First-principles data

[MACE-MPA-0 (machine-learned potential)] Ba3O2P2S6 (P-3m1): volume = 26 Å³ per atom
[optPBE-vdW] AgAs2Ga3Te2 (P-4m2): volume = 28 Å³ per atom
[DFT-PBEsol] Cs2F5KOSn (I4mm), under uniaxial strain of -2.4% in the [110] direction, other dimensions fixed: computed minimum direct band gap = 3.023 eV
[r2SCAN+D3(BJ)] C8H6N2O2Se4 (P-1), ε_biax = -0.8% in the (100) plane: out-of-plane strain ε_⊥ for the (100) orientation = 1.309 %
[DFT-HSE06] Al3As5Ga4P2 (Imm2), under an applied pressure of 4 GPa: computed minimum direct band gap = 2.035 eV
[HSE03] PtSi3Zr (P2/m), fixed ZrNiSi3 cell: computed band gap = 0.0 eV
[DFT-PBEsol] Ga5N6Sc (Pmm2): volume = 12 Å³ per atom
[DFT-PBEsol] Cs2HgNa2Sb2 (R-3m) (remark: doubtful): hole eff. mass (directional harmonic avg.) = 1.078 mₑ